Computed values

At the DD-PBE0 on r²SCAN+rVV10 geometries level, perovskite SrTiO3 with 2 Y for Sr and 1 Sr vacancy in 8 formula units (lowest arrangement found, stress-free, space group Pmm2) (remark: not checked against measurements) shows a computed band gap E_g of 3.51 eV. At the HISS level, a Ga dangling bond (backed by three N) near the interface of SiO2 on the polar faces of GaN (0.7 Å into the GaN from interface 1, the Ga face, (0001), of GaN against SiO2, total charge 0, reaction: among the atoms of Ga• + HCl, a step that breaks O-H and forms Ga-Cl) (remark: one path at one site in one model; a more direct path may be much lower; an end point may not be fully relaxed; no saddle lies above both ends; not checked against measurements) shows a forward barrier height of 1.06 eV.